Calculated properties

Task: estimate the r2SCAN ΔSCF on r2SCAN+rVV10 geometries result for an O atom (in ClMoO2; bonded to Mo, and to In of the surface; one of 2 alike) of the adsorbed product of the step MoO2Cl2 → MoO2Cl* + Cl* on bare InAs(110) (coverage 0.64 per nm²) (remark: its lab check passed, but had no case like this; the product may have lower forms; less sure, as electrons probably drifted into a level that the hole pulls down).
Answer: binding energy E_b of the oxygen 1s level with respect to the vacuum level of the surface without adsorbates (calibrated to one measured line) 535.74 eV

Q: What does r2SCAN give for Se at the coincidence interface of Cu(111) with N-terminated TiN(111) (substituting for Cu 0.8 Å from the interface plane, one solute atom per 0.66 nm², matched at 4:3 surface cells, rotated by 30°, TiN strained by -2.4% and -2.4%) (remark: not checked against measurements; an idealized interface, with no sites tried inside the TiN)?
A: The E_seg relative to a substitutional site in bulk Cu (negative if bound) is 0.31 eV.

Task: estimate the G0W0@ωB97X-D3(BJ)//ωB97X-D3(BJ) result for gaseous GaMe2(PH3) (name: dimethyl(phosphine)gallium) (remark: not checked against measurements).
Answer: binding energy of occupied level 7 counted down from the HOMO, degenerate levels counted once 13.5 eV, binding energy of occupied level 8 counted down from the HOMO, degenerate levels counted once 13.6 eV, binding energy of occupied level 9 counted down from the HOMO, degenerate levels counted once 14.0 eV, binding energy of occupied level 10 counted down from the HOMO, degenerate levels counted once 14.4 eV, binding energy of occupied level 11 counted down from the HOMO, degenerate levels counted once 14.7 eV and binding energy of occupied level 12 counted down from the HOMO, degenerate levels counted once 21.3 eV

Task: estimate the HISS result for Ge on Al's site next to a vacancy of O in α-Al2O3 in R-3c (net spin 1 μB at charge -2 and 0 μB at charge -3) (remark: the same atoms are lower as another defect; a lower electronic state was found; such values missed their lab check).
Answer: photon energy of vertical emission on electron capture at charge -2, if radiative 0.23 eV, Franck-Condon photoionization energy for electron release from charge -3 3.08 eV, vertical optical emission energy, defect to valence band, charge -3 before capture 6.36 eV and vertical hole photoionization energy of the defect in charge state -2 9.22 eV

Q: What does B3LYP-D4/C-PCM give for the third transition state in the aqueous cleavage of the Si-Si bond of SiH(OSiH3)(SiH3)-SiH3 (a cluster model of silicon's native oxide) by HF2⁻ with NH4⁺ (3 further explicit waters, etchant at 1 mol/L, its parts already together, associative path; at this point: Si-F forms and 3 H transfers)?
A: The distance between the central Si and the leaving Si is 3.927 angstrom, the abs(ν_imag) is 918 cm-1, the bond-forming Si–F distance is 2.511 angstrom and the ∠(forming bond, bond to LG) is 95 °.

Q: What does r2SCAN+rVV10 give for an antiparallel bilayer of CdCl2 on GaSe with its upper layer shifted 5/6 of the cell's long diagonal from AbbA AcB stacking (letters read from the bottom, capitals for anions, all layers strained to one lattice, AbbA BaC stacking at 1/3) (remark: not checked against measurements)?
A: The E − E(AbbA BaC) is 39.67 meV per unit cell, the distance from the top atomic plane of the lower layer to the bottom atomic plane of the upper layer is 3.544 angstrom and the Δφ (electrostatic potential in vacuum, above minus below) is 29.2 mV.

Task: estimate the PBEsol on rescaled r2SCAN geometries result for a free-standing (111) slab, 0.76 nm thick, of cubic CoSi in P2_13 (O-covered top face (3 atoms per nm², ordered), Co termination cut 0.71 Å above the next Si layer, opposite face unlike it, 12 atomic planes) (remark: not checked against measurements).
Answer: adsorption energy per O atom relative to ½ O2 (negative = bound, no ZPE) -3.25 eV

Task: estimate the r2SCAN molecular dynamics result for one impact of a neutral 15 eV Ar atom on clean (100) surface of MgO (incident along the normal, aimed at a point 0.1 Å from the middle of the widest gap between the top atoms, on a line that passes 1.40 Å from O at the top and 1.45 Å from Mg at the top, slab at 0 K) (remark: one trajectory, not a mean).
Answer: maximum depth d_max of Ar below the topmost host atom (negative above it) -0.73 angstrom, nearest approach of the impinging particle to any magnesium atom 1.90 angstrom and nearest approach of the impinging particle to any oxygen atom 2.01 angstrom

Task: estimate the PBEsol on HSE06 geometries result for Mg on Hf's site next to N on O's site in HfZrO4 in Pc (polar orthorhombic phase, Hf and Zr in alternate (001) planes, charge +2, spin 1/2, on the O site with 2 Hf and 1 Zr at a mean 2.11 Å, about C1 symmetry, nucleus: Zr with 7 O at 2.09 to 2.29 Å, 3.02 Å from the atom with the most spin) (remark: the isotropic part is numerically unsure by about 3 MHz; the isotropic part lacks core polarization).
Answer: isotropic hyperfine parameter a for zirconium-91 -23.9 MHz

Q: What does rev-vdW-DF2 give for (CH3)2NNH2 on (CH3)3CN-precovered Mo(110) (2.9 (CH3)3CN/nm²) (simulation cell of 1.75 nm² in the surface plane) (remark: this method missed its lab check on clean surfaces; the clean surface's cell may differ in width)?
A: The shift in adsorption energy vs. the clean surface (positive if weaker) is 1.28 eV.

Task: estimate the HISS result for Ga vacancy near the interface of coherently strained In0.5Ga0.5As on InP(001) (5.2 Å into the In0.5Ga0.5As from interface 1, at a site bonded to 4 As, Fermi level at the VBM of In0.5Ga0.5As, against α-Ga) (remark: one site in one model; the defect moves or rebonds away from this site; not converged with the cell's size; a hybrid's energy for a metal is a doubtful reference; not checked against measurements).
Answer: E_form(q = +1) 3.01 eV

Task: estimate the transition-state theory on rev-vdW-DF2//r2SCAN+rVV10 result for the reaction CCl4(g) → CCl3* + Cl* (dissociative adsorption; CCl3 goes to the P atom and Cl to the In atom) at two bonded surface atoms (bare In and bare P) on bare InP(111)A(2×2) slab (1.80 nm² slab cell) (remark: r2SCAN+rVV10 missed its lab check on barriers).
Answer: lg(r/s⁻¹) per free surface site, gas → TS, 1 Torr, 400 °C 1.8, lg(r/s⁻¹) per free surface site, gas → TS, 1 Torr, 550 °C 2.1, lg(r/s⁻¹) per free surface site, gas → TS, 1 Torr, 700 °C 2.3, log10(k/s⁻¹) from the adsorbed state at 400 °C 9.7, log10(k/s⁻¹) from the adsorbed state at 550 °C 10.4 and log10(k/s⁻¹) from the adsorbed state at 700 °C 10.8

Q: What does G0W0@ωB97X-D3(BJ)//ωB97X-D3(BJ) give for gaseous W(CO)5(NH3) (name: amminepentacarbonyltungsten) (remark: not checked against measurements)?
A: The binding energy of occupied level 13 counted down from the HOMO, degenerate levels counted once is 18.4 eV, the binding energy of occupied level 14 counted down from the HOMO, degenerate levels counted once is 18.9 eV, the binding energy of occupied level 15 counted down from the HOMO, degenerate levels counted once is 29.6 eV, the binding energy of occupied level 16 counted down from the HOMO, degenerate levels counted once is 33.2 eV and the binding energy of occupied level 17 counted down from the HOMO, degenerate levels counted once is 34.1 eV.

Task: estimate the PBEsol result for perovskite-type BaZrO3 co-doped on the Zr sublattice with 1 Sc and 1 Nb per 8 formula units (minimum-energy configuration among those examined, no residual stress, sp. gr. C2/m) (remark: not checked against measurements).
Answer: lowest non-acoustic phonon frequency at the gamma point (40-atom cell, LO-TO splitting omitted) 36 cm-1 and maximum optical phonon frequency at Γ (40-atom cell, LO–TO splitting neglected) 794 cm-1

Q: What does LAK on r2SCAN geometries give for an O atom (bonded to 1 In, 1 Ga and 2 Zn; 3.81 Å from the defect) at an O vacancy (charge 0; the missing O was bonded to 1 In and 2 Ga; nearest metals In at 1.3 Å, Ga at 1.8 Å, Ga at 2.4 Å, In at 3.3 Å and Zn at 3.5 Å) in a-InGaZnO (In:Ga:Zn = 2:3:1) (remark: such values missed their lab check; a learned potential made the glass; the sign means little, as η is near 1)?
A: The C_Q(¹⁷O) is -2.38 MHz.

Task: estimate the HSE06 result for interstitial H in amorphous In-Ga-Mg oxide (In:Ga:Mg = 1:1:1) (mean over 4 sites with 1 In + 1 Mg around the site) (remark: a learned potential made the glass; not checked against measurements; in r2SCAN it would probably ionise first at some sites).
Answer: min. hopping barrier (single hop), H moving among metals, charge state -1 0.95 eV

Q: What does r2SCAN+rVV10 give for an N atom (bonded to 2 C and Al, and to Rh of the surface; one of 3 alike) of intact adsorbed Al(NMe2)3 on bare Rh(111) (coverage 1.01 per nm²)?
A: The bonded N–C distance is 1.47 angstrom, the bonded N–Al distance is 1.90 angstrom, the adsorbate–substrate bond distance d(N–Rh) is 2.23 angstrom and the vertical offset Δz from the highest non-H atom of the pre-adsorption surface is 2.4 angstrom.

Task: estimate the r2SCAN molecular dynamics result for a recoiling Al atom in AlSb in F-43m (bonded to 4 Sb, 144-atom cell at 0 K, kicked about 3° off [100], 53° from pointing at a bonded neighbour, on a line that passes 2.0 Å from the Sb atom 4.7 Å ahead).
Answer: max. KE of any other atom (E_PKA = 6.91 eV) 0.7 eV, max. KE of any other atom (E_PKA = 8.29 eV) 0.6 eV, max. KE of any other atom (E_PKA = 9.95 eV) 0.8 eV, max. KE of any other atom (E_PKA = 11.9 eV) 1.1 eV, max. KE of any other atom (E_PKA = 13.1 eV) 2.1 eV and max. KE of any other atom (E_PKA = 14.3 eV) 2.8 eV

Q: What does r2SCAN+rVV10 give for the band of the bend of MoH bonded to three Cl and O (one mode per cell) at the reacting site after the step O-MoCl4* + SiH4 → O-MoHCl3* + SiH3Cl (earlier: MoCl5 binds at O-H and loses Cl as HCl) on alpha-cristobalite SiO2 (101) surface carrying 4.9 × 10¹⁴ single silanols/cm² (lateral cell size 1.6 nm²) (remark: such values missed their lab check in r2SCAN+rVV10; noisy force constants; the product may have lower forms)?
A: The harmonic vibrational frequency is 841 cm-1 and the harmonic frequency with H replaced by D is 601 cm-1.

Q: What does r2SCAN give for a Hf_Zr-Ga_Zr pair in monoclinic ZrO2 in P2_1/c (charge -1, atom: O with 1 Zr at 2.02 Å, 1 Hf at 2.04 Å and 1 Ga at 2.05 Å, 2.0 Å from the defect)?
A: The ground-state Bader charge of O is -1.29 e and the Bader charge difference Δq of O (defective minus pristine crystal) is 0.01 e.

Task: estimate the r2SCAN+rVV10 result for an O atom (bonded to C; one of 3 alike) of intact adsorbed W(CO)6 on W(110) (clean surface) (θ = 0.88 nm⁻²) (remark: partly dissociated, with a bond stretched by over 18%; at best metastable, as a reacted form is lower).
Answer: bonded O–C distance 1.14 angstrom and vertical offset Δz from the highest non-H atom of the pre-adsorption surface 4.2 angstrom

Q: What does RPBE on r2SCAN geometries give for Re on Zr's site in ZrN in Fm-3m (remark: not checked against measurements)?
A: The dissolution energy of Re with elemental bulk Re and Zr as reference states is 4.80 eV.

Task: estimate the HSE06 result for Si on Hf's site next to Y on Hf's site in HfO2 in Pca21 (charge 0, spin 1/2, about C1 symmetry, nucleus: O with 3 Hf at 2.08 to 2.22 Å and 1 O at 2.19 Å, 2.19 Å from the atom with the most spin) (remark: a lower, rearranged state exists; the electron may be partly the host's own).
Answer: a_iso(¹⁷O) -65.8 MHz, electron–nuclear dipolar coupling constant T for ¹⁷O (A∥ = A_iso + 2T) -57.2 MHz, ¹⁷O quadrupole coupling constant -4.24 MHz, quadrupole asymmetry parameter 0.15, Voronoi spin population of the atom 0.345 electrons and PAW-sphere s spin population of the atom 0.010 electrons

Q: What does binary-encounter-Bethe (BEB) theory on Hartree-Fock orbitals with an ωB97M-V threshold give for gaseous SiF3(iPr-amd) (name: (N,N'-diisopropylacetamidinato)trifluorosilane) (remark: this method missed its lab check)?
A: The peak electron-impact TICS is 27.2 Å².

Task: estimate the HSE06 result for interstitial H in amorphous In-Sn-Zn oxide (In:Sn:Zn = 4:1:1) (mean over 3 sites with 2 In around the hydroxyl's O, Fermi level at the conduction band minimum, against ½H2) (remark: a learned potential made the glass; not checked against measurements).
Answer: E_form, charge state +1 -1.00 eV

Q: What does ωB97X-D3(BJ) give for the abstraction WF6(g) + GeH3(g) → WF5(g) + GeH3F(g)?
A: The q_Hirshfeld(W) in product 1 is 0.94 e, the distance between the newly bonded Ge and F atoms in the second product is 1.75 angstrom, the Mayer bond index for the Ge-F bond formed in the second product is 0.92 and the net charge on Ge in the second product from Hirshfeld population analysis is 0.41 e.

Q: What does HSE06 give for a V_Si-S_C pair in 4H-SiC (hk configuration, C(h) and Si(k) sites, total magnetic moment 2 μ_B for q = 0 and 1 μ_B for q = -1) (remark: the spin is unsure; the carrier moves to other atoms on the way, and a lower barrier may exist; such barriers missed their lab check, and real ones can be far lower)?
A: The activation barrier for capture of a hole at charge -1, Marcus model is 1.65 eV.

Q: What does PBEsol on HSE06 geometries give for In_C in diamond (C) (charge +1, spin 1, about C3v symmetry, nucleus: C with 4 C at 1.51 to 1.55 Å, 2.27 Å from the atom with the most spin, mean of 3 alike)?
A: The isotropic ¹³C hyperfine coupling constant is 7.51 MHz, the anisotropic ¹³C HFC A_aniso (A∥ = A_iso + 2A_aniso) is 2.10 MHz and the Voronoi spin population of the atom is 0.030 electrons.

Q: What does r2SCAN give for a Si dangling bond (backed by three Si, a centre of the Pb family) near the interface of SiO2/Si(001) interface (model 3) (0.9 Å into the Si from interface 1, total charge 0, reaction: Si-H + HCl → Si-Cl + H2) (remark: one path at one site in one model; not checked against measurements)?
A: The forward energy barrier is 0.87 eV, the backward barrier is 1.68 eV and the energy of the final state relative to the initial state is -0.81 eV.

Task: estimate the HSE06 ΔSCF on r2SCAN+rVV10 geometries result for a surface Ga atom (bonded to 3 As, and to C of the adsorbate; 0.1 Å below the adsorbate-free surface's top heavy atom) beside reacted GaEt3 (split into C4H10Ga (on As) and C2H5 (on Ga)) on clean (110) surface of GaAs (θ = 0.74 nm⁻²) (remark: its lab check passed, but had no case like this; other products may be lower).
Answer: ΔE_B(Ga 2p3/2) relative to the substrate line -0.41 eV

Q: What does HSE06 give for Sc_Al in monoclinic Al7BN8 in Cm (ordered compound, not a random alloy, Wyckoff site 4b, 4 × N at d_avg = 1.90 Å)?
A: The ZPL position for hole capture by a center of charge -1 is 4.43 eV, the Franck–Condon shift for hole capture at charge -1 is 1.13 eV, the mean energy of the phonons coupled to hole capture by a centre of charge -1 is 82 meV, the lower bound to the Huang-Rhys S factor for hole capture at a centre in charge state -1 is 13.7, the classical hole capture barrier from the configuration coordinate diagram (initial charge -1) is 2.42 eV and the peak emission energy E_em for hole capture at charge -1 (if radiative) is 3.31 eV.

Task: estimate the r2SCAN+rVV10//rev-vdW-DF2 result for cleavage of hydrogen from surface-bound CH3CH(CH3)N, with CH3C(CH3)N and H both staying adsorbed, on Ni2Al3(10-11) terminated by aluminum (remark: the same calculation in rev-vdW-DF2 missed its lab check).
Answer: reaction barrier measured from the adsorbed reactant 0.74 eV